Sr2PdMoO6 (No. 12)
functional: r²SCAN
calculated E_g: 1.19 eV

tau1-Fe3Al3Si2
functional: HSE06
calculated E_g: 0.00 eV

BaPbCd2F8 (No. 119)
functional: r²SCAN
calculated E_g: 4.28 eV

Rb4Ac3BiS8 (No. 166)
functional: HSE06
calculated E_g: 3.47 eV

C14H15NOS (No. 7)
functional: HSE06
calculated E_g: 4.49 eV

K2Ce2SnSe6 (No. 12)
functional: HSE06
calculated E_g: 1.13 eV

Nb2N (Pnnm)
functional: HSE06
calculated E_g: 0.00 eV
experiment: Nb2N (phase not stated): band gap = 0 eV (a metal, no gap)

In3Zr3TiSe8 (No. 166)
functional: HSE06
calculated E_g: 0.00 eV

TlC3H2S (No. 2)
functional: HSE06
calculated E_g: 2.37 eV

Sb2Te2S (Pnma)
functional: HSE06
calculated E_g: 0.38 eV

K2LiTaO4 (No. 82)
functional: HSE06
calculated E_g: 5.93 eV

Ce3Cd2As6 (P-1)
functional: HSE06
calculated E_g: 0.00 eV

Rb4OCl (No. 15)
functional: HSE06
calculated E_g: 0.00 eV

Fe2TaS3 (No. 11)
functional: HSE06
calculated E_g: 0.00 eV

CsRb6KO (No. 1)
functional: HSE06
calculated E_g: 0.00 eV

Y2MnCrO6 (No. 14)
functional: HSE06
calculated E_g: 2.53 eV

TiSnSe2 (No. 166)
functional: HSE06
calculated E_g: 0.00 eV

NaVO2F2 (No. 4)
functional: HSE06
calculated E_g: 3.86 eV

mercury thiochromite (No. 227)
functional: HSE06
calculated E_g: 1.01 eV
experiment: optical gap = 1.4 eV (spinel, 298 K)

CsTl2NbF8 (No. 10)
functional: HSE06
calculated E_g: 3.76 eV

Ca3DyBi3 (No. 9)
functional: HSE06
remark: 4f levels left out
calculated E_g: 0.81 eV

Cs2CeI6 (No. 225)
functional: HSE06
calculated E_g: 1.79 eV

Ag3SiTe4 (No. 121)
functional: r2SCAN+rVV10
calculated E_g: 0.00 eV

Cs2Pu(PO4)2 (No. 164)
functional: r2SCAN+U
calculated E_g: 2.04 eV

C11H21AlO6 (P-1)
functional: r2SCAN+rVV10
calculated E_g: 3.99 eV

CaAu2F8 (P4/mcc)
functional: HSE06
calculated E_g: 4.30 eV

Ba2Fe3O8 (No. 2)
functional: GW (G0W0 from r2SCAN)
calculated E_g: 1.95 eV

C8H12CoN2O4S (No. 26)
functional: HSE06
calculated E_g: 4.70 eV

YHTe (P-6m2)
functional: HSE06
calculated E_g: 2.25 eV

Cs2HgGaI3 (No. 71)
functional: r2SCAN+rVV10
calculated E_g: 0.00 eV

Sc3I7Br (P3m1)
functional: HSE06
calculated E_g: 0.00 eV

AsTeBr (No. 156)
functional: HSE06
calculated E_g: 1.44 eV